Calculated properties

compound  symmetry  system  theory  calculated band gap [eV]
URe₂  Cmcm, no. 63  -  HSEsol  0.0
Be₂BO₃H  R3̄c, no. 167  biaxial ε∥ = -3%, (0001) plane  HSEsol  7.7
Sn₃Se₄Te₂  P6̄m2, no. 187  -  HSEsol  0.0
HfNbSe₂Te₂  P3m1, no. 156  -  SCAN  0.0
scandium disilicide  C2/m, no. 12  -  PBEsol  0.0
PdCu2Al3  P4/mmm  -0.8% biaxial strain in the (001) plane  HSE06  0.0
NbSnPtS₆  P3m1, no. 156  pressure: 1 GPa  HSE06  0.0
C₄H₄GaI₃N₂  P1̄, no. 2  biaxial ε∥ = +1.6%, (001) plane  HSE06+D3(BJ)  3.3
CrMnPt₄Al₂  P4/mmm, no. 123  at the lattice parameters of CrMnRh₄Al₂  PBEsol+DMFT  0.0
ullmannite-type IrBiS  -  -2.4% uniaxial strain parallel to [001]  DD-r2SCANH  1.2
NbMo₂Pt₂Al₆  Cm, no. 8  -  PBEsol  0.0
ordered Zn₀.₅Cd₀.₅Te  P4̄m2, no. 115  -  r²SCAN  1.4